DFT results

crystal; symmetry; case; experimental value; method; remark; result
trigonal FeZr3Hf3Se2; P31m; superlattice period 2 + 2; -; HSE06; -; theoretical band gap 0.00 eV
CaBeSbH; P3m1; -; -; TM; -; formation energy -0.60 eV atom⁻¹
trigonal IrRuFe6; P-3m1; superlattice period 2 + 2; -; r²SCAN; -; "ρ 11.92 g/cm^3; mean nearest-neighbour (NN) spacing 2.433 Å; lattice parameter a 5.050 Å; c-axis lattice parameter 7.926 Å; mean bond length at the Ir site for 12-fold coordination 2.514 Å; mean bond length at the Ru site for 12-fold coordination 2.508 Å"
MnSeTe; -; sheet; -; r²SCAN+rVV10; -; total magnetic moment per atom 1.03 μ_B/atom
monoclinic Cd2Zn2SSeTe2; C2; superlattice period 1 + 1; -; Stillinger-Weber (force field); -; compression modulus 62 GPa
MnCdSe2; P-6m2; 4 + 4 superlattice; -; MACE-MPA-0 (machine-learned potential); not the ground state; average volume per atom 22.2 Å³ per atom
hexagonal Ga2Cu2ZrHf; P-6m2; superlattice period 2 + 2; -; r²SCAN; -; density of states N(E) averaged over approximately EF ± 0.4 eV 0.622 states/eV per atom
YScTa2Ir4Sb4; Pm; 1 + 1 superlattice; -; r²SCAN; -; formation energy -0.90 eV atom⁻¹
cubic FeLaO3; Pm-3m; -; FeLaO3 (Pnma): ordered moment 4.6 μB (for Fe); HSE06; -; max. atomic spin moment ms 4.251 Bohr magnetons
hexagonal InB2; P6/mmm; -; -; r²SCAN; -; "density of states N(E) averaged over approximately EF ± 0.4 eV 0.261 states/eV per atom; Hill-averaged shear modulus GH 43.84 GPa; E_VRH 116.7 GPa; elastic constant C11 337.3 GPa; elastic constant C12 75.81 GPa; elastic constant C13 84.14 GPa"
tetragonal Sn2AuAgPd4; P4/mmm; superlattice period 1 + 1; -; r²SCAN; -; "ρ 11.94 g/cm^3; mean nearest-neighbour (NN) spacing 2.795 Å; lattice parameter a 4.543 Å; c-axis lattice parameter 6.523 Å; mean bond length at the Au site for 8-fold coordination 2.799 Å; mean bond length at the Ag site for 8-fold coordination 2.794 Å"
orthorhombic Cu5RhTa2; Amm2; -; -; LDA; -; theoretical band gap 0.00 eV
monoclinic BiSc3SbTe; P2/m; superlattice period 1 + 1; -; HSE12; -; theoretical band gap 0.00 eV
tetragonal AgCuCo4; P4/mmm; superlattice period 1 + 1; -; OFR2; -; "density of states N(E) averaged over approximately EF ± 0.4 eV 0.818 states/eV per atom; spin polarisation near the Fermi level -60.10 %; max. atomic spin moment ms 1.680 Bohr magnetons"
tetragonal SnInCo; P4/mbm; superlattice period 1 + 1; -; HISS; -; density of states N(E) averaged over approximately EF ± 0.4 eV 0.368 states/eV per atom
monoclinic AgFeCo8; P2/m; superlattice period 1 + 1; -; HSE06; -; "density of states N(E) averaged over approximately EF ± 0.4 eV 0.322 states/eV per atom; spin polarisation near the Fermi level -41.57 %; max. atomic spin moment ms 3.238 Bohr magnetons"
tetragonal Co3MoNb2Ti2; P4/mmm; superlattice period 4 + 4; -; PET-OMat-S (machine-learned potential); -; compression modulus 168 GPa
orthorhombic LuYGe2; Pbcm; superlattice period 2 + 2; -; r²SCAN; -; "ρ 7.773 g/cm^3; mean nearest-neighbour (NN) spacing 2.795 Å; lattice parameter a 8.414 Å; lattice parameter b 10.60 Å; c-axis lattice parameter 3.921 Å; mean bond length at the Y site for 7-fold coordination 3.026 Å"
monoclinic Ga2In2AsPSb2; P2; superlattice period 1 + 1; -; HLE16; -; "reflectance (589 nm) 33.06 %; real part of the complex refractive index at 589 nm 3.355; extinction coefficient k at 589 nm 1.040; real part of the complex refractive index at 193 nm 1.092; extinction coefficient k at 193 nm 2.221"
triclinic MgCaGeSiN4; P1; superlattice period 2 + 2; -; DD-r²SCANH; -; theoretical band gap 4.93 eV
Nb4Te4SeS; Cm; 1 + 1 superlattice; -; r²SCAN; -; average volume per atom 23.1 Å³ per atom
monoclinic AuAgTi2; P2/m; superlattice period 2 + 2; -; PBEsol+DMFT; -; "max. long-lived d moment (PM state) 0.639 Bohr magnetons; max. instantaneous d moment 1.776 Bohr magnetons; effective mass enhancement 1.647"
hexagonal MgMoZrC; P6_3mc; -; -; GGA-PBEsol; -; average volume per atom 16.2 Å³ per atom
orthorhombic Au10CrTi; Pmma; superlattice period 2 + 2; -; PET-OMat-S (machine-learned potential); -; compression modulus 125 GPa
Ti2Ni2SiGe; P21/m; 2 + 2 superlattice; -; GGA-PBEsol; -; "polycrystalline transverse sound velocity 3.934 km s⁻¹; Debye temperature from elastic constants 551.8 K"
cubic RuFeSrBaO6; F-43m; superlattice period 1 + 1; -; HSE06; not the ground state; theoretical band gap 1.48 eV
monoclinic AgCuC4N6; C2/m; superlattice period 1 + 1; -; HSE06+D3; -; theoretical band gap 4.06 eV
cubic PbCoMnZr; F-43m; -; -; LDA; "not the ground state; doubtful: the cells may be in different spin or electronic states, so their differences needn't come from the stated change"; theoretical band gap 0.00 eV
orthorhombic Pb4Ca2Te3Se3; Pmmn; superlattice period 2 + 2; -; r²SCAN; -; formation energy -1.06 eV atom⁻¹
monoclinic PbZrCaBaO6; Cm; superlattice period 1 + 1; -; GGA-PBEsol; doubtful: two programs disagree under PBEsol; directionally averaged hole effective mass (harmonic mean) 1.115 mₑ
orthorhombic PdNiNb; Pmmm; superlattice period 1 + 1; -; SevenNet-l3i5 (machine-learned potential); -; "Hill-averaged shear modulus GH 51.88 GPa; E_VRH 143.2 GPa; VRH Poisson's ratio 0.380; polycrystalline longitudinal sound velocity 5.229 km s⁻¹; polycrystalline transverse sound velocity 2.300 km s⁻¹; Debye temperature from elastic constants 316.6 K"
rhombohedral InSc3Se3S3; R3; superlattice period 1 + 1; -; MGGAC; -; average electron effective mass 0.82 mₑ